Computed values

GeO8SiSn2 (C2, #5) / GGA-PBEsol / formation energy from the elements -1.8 eV per atom
cubic BaO3Ti / GW (G₀W₀@PBE) / calculated smallest valence-to-conduction band gap at the same k-point 3.175 eV [experiment: band gap 3.41 eV (thermal gap from high-temperature equilibrium conductivity (above 600 C), conductivity minimum vs PO2)]